Calculated properties

crystal; symmetry; system; theory; δ(Sb) relative to InSb [mm/s]; nuclear quadrupole coupling constant of antimony [mm/s]; Vzz(Sb) [×10²¹ V/m²]; EFG asymmetry parameter η at the Sb site
antimony(V) oxide; C2/c, monoclinic; recoil-free γ-ray resonance absorption by antimony-121; DFT-r2SCAN; 8.25; 3.06; -6.97; 0.83
Zr5Si2Sb2; Cmce; 121Sb Mössbauer spectrum; DFT-r2SCAN; 1.52; -3.19; 7.27; 0.54
PtSSb; P213, cubic; recoil-free γ-ray resonance absorption by antimony-121; DFT-r2SCAN; -1.75; -12.73; 29.0; 0.00
LiSbAt4; C2/m; 121Sb Mössbauer spectrum; r2SCAN+rVV10; -7.66; 4.58; -10.4; 0.14